First-principles data

adsorbed Ti atom on the Si termination of C49 TiSi2(010), ideal bulk truncation, energetically most favorable termination; DFT (r2SCAN) (remark: not checked against measurements; its lowest form is Si vacancy plus Ti on Si's site plus 2 × Si adatom; this ideal face wouldn't be stable in equilibrium); effective formation energy (against the bulk, stoichiometric crystal at 300 °C) 0.73 eV
CuAl (C2/m), Al on Cu's site paired with one Cu vacancy, cell with β = 125°; RPBE (remark: the same calculation in r2SCAN missed its lab check on diffusion in compounds); effective formation energy (stoichiometric crystal at 300 °C) 0.67 eV
atomic Al(ads) on the Al-terminated (210) plane of CsCl-type RhAl, ideal bulk truncation, energetically most favorable termination; DFT (PBEsol) (remark: not checked against measurements); effective formation energy (against the bulk, stoichiometric crystal at 300 °C) 1.34 eV
adsorbed Al atom on Al/Hf-terminated HfAl(001) (CrB structure), ideal truncation of the bulk crystal; DFT (PBEsol) (remark: not checked against measurements; this ideal face wouldn't be stable in equilibrium); effective formation energy (against the bulk, stoichiometric crystal at 300 °C) -0.17 eV
RuAl (No. 221), Al self-interstitial (Al_i); DFT (r2SCAN) (remark: not checked against measurements; its lowest form is Al on Ru's site plus Ru interstitial; uses lower magnetic states in which it wasn't relaxed); effective formation energy (stoichiometric crystal at 300 °C) 5.19 eV; binding energy (positive if they attract) (Al on Ru's site and Ru interstitial) 0.99 eV
Ni adatom on Al/Ni-terminated D513 Ni2Al3(11-20), ideal truncation of the bulk crystal; RPBE (remark: not checked against measurements; uses lower magnetic states in which it wasn't relaxed; this ideal face wouldn't be stable in equilibrium); effective formation energy (against the bulk, stoichiometric crystal at 300 °C) 0.26 eV
Si vacancy on Ni/Si-terminated δ-Ni2Si(101), ideal bulk truncation, energetically most favorable termination; DFT (PBEsol) (remark: not checked against measurements); effective formation energy (against the bulk, stoichiometric crystal at 300 °C) 0.87 eV
Mo5Si3 (No. 140), Si vacancy (VSi); DFT (PBEsol) (remark: the same calculation in r2SCAN missed its lab check on diffusion in compounds); effective formation energy (stoichiometric crystal at 300 °C) 1.68 eV
V_Ta at the Si-terminated (211) surface of CuAl2-type Ta2Si, surface atoms displaced to the lowest-energy structure found in the as-cut cell; DFT (r2SCAN) (remark: not checked against measurements; a lower form of the defect may exist; may include the magnetism of the slab's underside; uses lower magnetic states in which it wasn't relaxed; this form of the face wouldn't be stable in equilibrium); effective formation energy (against the bulk, stoichiometric crystal at 300 °C) 1.43 eV
Si vacancy on Si-terminated fluorite NiSi2(111), ideal bulk truncation, energetically most favorable termination; RPBE (remark: not checked against measurements; which defect holds an off-stoichiometry is unsure; this ideal face wouldn't be stable in equilibrium); effective formation energy (against the bulk, stoichiometric crystal at 300 °C) 0.60 eV
Lu adatom on Al/Lu-terminated C15 Al2Lu(110), ideal bulk truncation, energetically most favorable termination; DFT (r2SCAN) (remark: not checked against measurements; its lowest form is Lu on Al's site plus Al adatom; uses lower magnetic states in which it wasn't relaxed; a lower electronic state may exist; this ideal face wouldn't be stable in equilibrium); effective formation energy (against the bulk, stoichiometric crystal at 300 °C) 0.47 eV
ZrSi2 (Cmcm), Si on Zr's site paired with one Zr vacancy; RPBE (remark: the same calculation in r2SCAN missed its lab check on diffusion in compounds); effective formation energy (stoichiometric crystal at 300 °C) 2.61 eV
the Al adatom on Al-terminated Cmmm Al2Ti(001), ideal cut, lowest-energy termination, with the a axis shorter than b; DFT (PBEsol) (remark: not checked against measurements; this ideal face wouldn't be stable in equilibrium); effective formation energy (against the bulk, stoichiometric crystal at 300 °C) 0.10 eV
Al monovacancy on the Al termination of D022-type Al3Nb(001), ideal bulk truncation, energetically most favorable termination; DFT (PBEsol) (remark: not checked against measurements; this ideal face wouldn't be stable in equilibrium); effective formation energy (against the bulk, stoichiometric crystal at 300 °C) -0.06 eV
Al3Y (No. 194), Al self-interstitial (Al_i); DFT (PBEsol) (remark: not checked against measurements); effective formation energy (stoichiometric crystal at 300 °C) 3.28 eV
adatom of titanium on the FeB-type TiSi(001) surface terminated by both Si and Ti atoms, ideal bulk truncation, energetically most favorable termination; DFT (PBEsol) (remark: not checked against measurements; its lowest form is Ti on Si's site plus Si adatom; uses lower magnetic states in which it wasn't relaxed; this ideal face wouldn't be stable in equilibrium); effective formation energy (against the bulk, stoichiometric crystal at 300 °C) 1.57 eV
vacant Al site on the (110) surface of cubic L12 Zr3Al with mixed Al/Zr termination, ideal bulk truncation, energetically most favorable termination; DFT (PBEsol) (remark: not checked against measurements; this ideal face wouldn't be stable in equilibrium); effective formation energy (against the bulk, stoichiometric crystal at 300 °C) 0.08 eV
YSi (No. 63), Y self-interstitial (Y_i); DFT (r2SCAN) (remark: not checked against measurements); effective formation energy (stoichiometric crystal at 300 °C) 6.56 eV
Zr atom adsorbed on the Al/Zr-terminated (100) surface of L1_2 Al3Zr, ideal bulk truncation, energetically most favorable termination; DFT (r2SCAN) (remark: not checked against measurements; may include the magnetism of the slab's underside; uses lower magnetic states in which it wasn't relaxed); effective formation energy (against the bulk, stoichiometric crystal at 300 °C) 2.91 eV
Lu atom adsorbed on the Al/Lu-terminated (100) surface of L1_2 Al3Lu, ideal bulk truncation, energetically most favorable termination; DFT (PBEsol) (remark: not checked against measurements); effective formation energy (against the bulk, stoichiometric crystal at 300 °C) 2.76 eV
the Al vacancy on Al/Sc-terminated C15 Al2Sc(110), ideal cut, lowest-energy termination; RPBE (remark: not checked against measurements; its lowest form is Al vacancy plus Al on Sc's site plus Sc on Al's site; uses lower magnetic states in which it wasn't relaxed; this ideal face wouldn't be stable in equilibrium); effective formation energy (against the bulk, stoichiometric crystal at 300 °C) 0.86 eV
zirconium adatom on the zirconium-terminated (10-10) face of Zr4Al3 (P6/mmm), ideal bulk truncation, energetically most favorable termination; RPBE (remark: not checked against measurements; its lowest form is Zr on Al's site plus Al adatom; uses lower magnetic states in which it wasn't relaxed); effective formation energy (against the bulk, stoichiometric crystal at 300 °C) 0.73 eV
Zr2Si (I4/mcm), interstitial Zr; DFT (r2SCAN) (remark: not checked against measurements); effective formation energy (stoichiometric crystal at 300 °C) 6.29 eV
Si adatom on the C40-type NbSi2(10-11) surface terminated by Si atoms, ideal truncation of the bulk crystal; RPBE (remark: not checked against measurements; its lowest form is Si vacancy plus 2 × Si adatom; may depend on the cell's size; may not be converged with the cell's size; uses lower magnetic states in which it wasn't relaxed; another, rearranged cut of this plane is lower; this ideal face wouldn't be stable in equilibrium); effective formation energy (against the bulk, stoichiometric crystal at 300 °C) -0.55 eV
Al vacancy on Al-terminated D513 Cu2Al3(0001), surface atoms displaced to the lowest-energy structure found in the as-cut cell; DFT (r2SCAN) (remark: not checked against measurements; this form of the face wouldn't be stable in equilibrium); effective formation energy (against the bulk, stoichiometric crystal at 300 °C) 1.02 eV
surface Ca vacancy on Ca-terminated Al2Ca(311) (C15 structure), ideal bulk truncation, energetically most favorable termination; RPBE (remark: not checked against measurements; its lowest form is Al vacancy plus Al on Ca's site; this ideal face wouldn't be stable in equilibrium); effective formation energy (against the bulk, stoichiometric crystal at 300 °C) 0.81 eV
vacant Sc site on the Al–Sc-terminated (111) surface of Al3Sc in the cubic L12 phase, ideal truncation of the bulk crystal; RPBE (remark: not checked against measurements); effective formation energy (against the bulk, stoichiometric crystal at 300 °C) 1.35 eV
surface Si vacancy on Si-terminated RhSi(111) (B20 structure), ideal bulk truncation, energetically most favorable termination; RPBE (remark: not checked against measurements; this ideal face wouldn't be stable in equilibrium); effective formation energy (against the bulk, stoichiometric crystal at 300 °C) 0.35 eV
single Al adatom on the Al-terminated (001) surface of D0_22-Al3Hf, surface atoms displaced to the lowest-energy structure found in the as-cut cell; RPBE (remark: not checked against measurements); effective formation energy (against the bulk, stoichiometric crystal at 300 °C) 0.21 eV
OsAl (Pm-3m), Al vacancy; DFT (PBEsol) (remark: the same calculation in r2SCAN missed its lab check on diffusion in compounds; its lowest form is Os vacancy plus Os on Al's site); effective formation energy (stoichiometric crystal at 300 °C) 2.16 eV
V_Al on the Y-terminated C15 Al2Y(100) surface, ideal bulk truncation, energetically most favorable termination; DFT (PBEsol) (remark: not checked against measurements; its lowest form is Y vacancy plus Y on Al's site; this ideal face wouldn't be stable in equilibrium); effective formation energy (against the bulk, stoichiometric crystal at 300 °C) 0.41 eV
PtAl (No. 198), Al self-interstitial (Al_i); DFT (r2SCAN) (remark: not checked against measurements; its lowest form is Al on Pt's site plus Pt interstitial); effective formation energy (stoichiometric crystal at 300 °C) 4.68 eV; binding energy (positive if they attract) (Al on Pt's site and Pt interstitial) 1.89 eV